{"formula": "MnPd₃Ga₂", "sg": "#123", "xc": "GGA-PBEsol", "density of electronic states g(E) within roughly 0.2 eV on either side of the Fermi level [states/eV per atom]": 0.489, "spin polarisation near the Fermi level [%]": -13.38, "largest local spin magnetic moment μ_spin [μB]": 3.902}
{"formula": "TaIrCo₄", "sg": "#216", "case": "neutral Co vacancy defect (VCo), 24-atom cell, from the pure elements", "xc": "GGA-PBEsol", "ΔEf [eV]": 1.18}
{"formula": "BaBePH", "sg": "P3m1", "xc": "rVV10+SOC", "Debye temperature (elastic) [K]": 399.3}
{"formula": "K₂HgGeSe₄(100) slab", "sg": "#121", "case": "4.0 Å film", "xc": "r²SCAN", "calculated electronic band gap [eV]": 2.34}
{"formula": "V10Co", "sg": "C2/m", "xc": "LDA", "calculated electronic band gap [eV]": 0.00}
{"formula": "cubic CaSiO₃ perovskite", "sg": "#221", "case": "Y substitutional on Ca (YCa), 25% Y", "xc": "HSE", "remark": "doubtful: the cell's symmetry or starting geometry may have kept it from a lower structure", "calculated maximum gap around the Fermi energy [eV]": 5.299}
{"formula": "BaSrPt₈B₂", "sg": "#191", "xc": "r²SCAN", "a-axis lattice constant [Å]": 5.608, "unit-cell parameter c [Å]": 7.495}
{"formula": "SrCu₂O₃", "sg": "#65", "case": "C substitutional on O (CO) (6-fold site), 5.56% C", "xc": "r²SCAN", "a-axis lattice constant [Å]": 3.961, "b-axis lattice constant [Å]": 11.37, "unit-cell parameter c [Å]": 3.579, "doped-site bond distance d_avg, averaged over the 2 nearest neighbours [Å]": 1.804, "relative change in volume per atom [%]": 1.832}
{"formula": "AgHgSI", "sg": "#19", "case": "Te substitutional on I (TeI), 1 in 8", "xc": "GGA-PBEsol", "substitution energy E_sub [eV]": 1.57}
{"formula": "Mg3Hf2", "sg": "R-3m", "case": "Zr substituting for Hf, 1 in 14", "xc": "r²SCAN", "a-axis lattice constant [Å]": 3.198, "unit-cell parameter c [Å]": 38.46, "doped-site bond distance d_avg, averaged over the 12 nearest neighbours [Å]": 3.169, "relative change in volume per atom [%]": 0.234}
{"formula": "CaRhGe₃", "sg": "#107", "case": "Cd substitutional on Ca (CdCa), 1 in 5", "xc": "optB88-vdW", "remark": "doubtful: it includes the strain energy of another functional's geometry", "substitution energy E_sub [eV]": 2.91}
{"formula": "Ti2Rh6B", "sg": "Fm-3m", "case": "(111) surface, 13.5 Å film", "xc": "HSE", "work function [eV]": 5.18}